Computed values

Q: What does r²SCAN+rVV10 give for the etch step (*Si)3SiH + HF(g) → (*Si)3SiF + H2(g) (HF replacing H) on Si(111) with one H on each top Si atom (1.15 nm² cell) (remark: this method missed its lab check on barriers)?
A: The E(TS) − E(adsorbed state) is 1.33 eV, the saddle-point energy relative to the separated reactants is 1.19 eV and the E$_a$,rev (from the adsorbed products) is 2.24 eV.

Q: What does HSE06-D3(BJ)//r²SCAN+rVV10 give for the reaction O-HfI3* + NH3 → O-HfI2(NH2)* + HI (co-reactant's ligand exchange; following O-H* + HfI4 → O-HfI3* + HI; the grafted Hf is bonded to one O and one OH of the surface) on α-cristobalite SiO2(101) with 4.9 single silanols per nm² (1.63 nm² cell) (remark: r2SCAN+rVV10 missed its lab check on barriers; a lower path may exist)?
A: The barrier height referenced to the adsorbed state is 1.87 eV, the ΔE$_{TS}$ with reactants at infinite separation as reference is 0.67 eV, the activation energy of the reverse reaction starting from the adsorbed products is 0.36 eV and the max(E$_j$ − E$_i$) over all states i and later states j of the reaction path, including the desorbed state is 2.15 eV.

Q: What does ωB97M-V//r²SCAN+rVV10 give for the reaction O-H* + Si(nPr)(OMe)3 → O-Si(nPr)(OMe)2* + MeOH (Si(nPr)(OMe)3 = trimethoxy(propyl)silane) on a-HfO$_2$ slab with 6.7 surface OH per nm² (1.19 nm² cell) (remark: r2SCAN+rVV10 missed its lab check on barriers; one patch of a glass that a learned potential made)?
A: The surface reaction barrier starting from the adsorbed state is 1.00 eV and the ΔE‡ relative to the separated reactants is -0.67 eV.

Task: estimate the rev-vdW-DF2//r²SCAN+rVV10 result for the reaction SiH4(g) → SiH3* + H* (dissociative adsorption; SiH3 goes to the Ge atom and H to the Si atom) at two bonded surface atoms (bare Si and bare Ge) on otherwise H-passivated Si(110) surface (1.25 nm² cell) (remark: r2SCAN+rVV10 missed its lab check on barriers).
Answer: barrier height referenced to the adsorbed state 0.51 eV, ΔE$_{TS}$ with reactants at infinite separation as reference 0.19 eV, reverse barrier 1.95 eV and energetic span δE, max(E$_j$ − E$_i$) with state j after state i 0.51 eV

Q: What does rev-vdW-DF2//r²SCAN+rVV10 give for the reaction SiMe3(NMe2) → C5H14NSi* + H* (by C-H scission, on the surface's metal atoms; SiMe3(NMe2) = (dimethylamino)trimethylsilane) on W(110) surface covered by half a monolayer of oxygen on triply coordinated sites in a (2×1) pattern (1.13 nm² cell) (remark: r2SCAN+rVV10 missed its lab check on barriers; a lower path may exist)?
A: The surface reaction barrier starting from the adsorbed state is 0.31 eV and the ΔE‡ relative to the separated reactants is -0.40 eV.

Q: What does r²SCAN+rVV10 give for the reaction RuO2(μ-O)2* + H2 → (RuO2(μ-O)2·H2)* (with its H-H bond parted) on amorphous Si3N4 with 4.3 NH2 and 4.3 NH per nm², carrying the product of RuO4 → RuO4* (with new covalent bonds) (1.16 nm² cell) (remark: not checked against measurements; a spin crossing wasn't calculated; its edge-sharing tetrahedra may be unusually reactive; one patch of a glass that a learned potential made; the precursor's own reaction is doubtful; the slab has a lower form)?
A: The surface reaction barrier starting from the adsorbed state is 0.73 eV and the ΔE‡ relative to the separated reactants is 0.64 eV.

Task: estimate the r²SCAN+rVV10 result for the reaction Ru(dmbd)(CO)3 → Ru(dmbd)(CO)2* + CO (Ru(dmbd)(CO)3 = tricarbonyl(2,3-dimethylbutadiene)ruthenium) on a-Al$_2$O$_3$ slab with 7.2 surface OH per nm² (1.11 nm² cell) (remark: this method missed its lab check on barriers; one patch of a glass that a learned potential made; the slab has a lower form).
Answer: surface reaction barrier starting from the adsorbed state 1.55 eV and ΔE‡ relative to the separated reactants 0.58 eV

Q: What does RPBE//r²SCAN+rVV10 give for the etch step CCl4(g) → CCl2 (on 1 O) + 2 Cl (each on 1 Ti) (CCl4 breaking its C-Cl bond) on (110)-oriented rutile TiO$_2$ with a bare surface (1.15 nm² cell) (remark: not checked against measurements; sensitive to the slab's thickness; the saddle may be that of another motion)?
A: The E(TS) − E(adsorbed state) is 1.04 eV, the saddle-point energy relative to the separated reactants is 1.49 eV, the reverse barrier is 2.74 eV and the highest overall barrier between any state and a later state on the energy profile is 1.49 eV.

Task: estimate the rev-vdW-DF2//r²SCAN+rVV10 result for the etch step *Zr + *OH + HCl(g) → *Zr-Cl + H2O(g) (HCl turning OH into H2O; once the site has reacted with 1 HCl) on clean ($\bar{1}$11)-oriented slab of monoclinic ZrO$_2$ (1.33 nm² cell) (remark: not checked against measurements).
Answer: E(TS) − E(adsorbed state) 0.06 eV, saddle-point energy relative to the separated reactants -0.35 eV and E$_a$,rev (from the adsorbed products) 0.45 eV

Task: estimate the RPBE//r²SCAN+rVV10 result for the reaction H2 → H* + H* on bare Co(0001) surface (0.84 nm² cell) (remark: r2SCAN+rVV10 missed its lab check on barriers).
Answer: surface reaction barrier starting from the adsorbed state 0.07 eV and ΔE‡ relative to the separated reactants 0.06 eV

Q: What does RPBE//r²SCAN+rVV10 give for the reaction OH* + BuSH → SBu* + H2O (BuSH = butanethiol) on TiN(111) covered by a complete O layer continuing the N sublattice, with H on one third of the O atoms (0.93 nm² cell) (remark: r2SCAN+rVV10 missed its lab check on barriers)?
A: The surface reaction barrier starting from the adsorbed state is 2.94 eV and the ΔE‡ relative to the separated reactants is 3.06 eV.

Task: estimate the RPBE//r²SCAN+rVV10 result for the reaction Cl* + H* → HCl(g) (recombinative desorption) at the two atoms of one dimer (Si-Cl and Si-H) on Si(001)-(2×1) with spectator H adatoms and a single Sb atom in the closest equivalent top-layer site without a direct bond to the reaction site (no H on Sb, 2.36 nm² cell) (remark: r2SCAN+rVV10 missed its lab check on barriers; the saddle may be that of another motion).
Answer: E$_a$ 2.53 eV, activation energy of the reverse reaction starting from the adsorbed products -0.01 eV and max(E$_j$ − E$_i$) over all states i and later states j of the reaction path, including the desorbed state 2.54 eV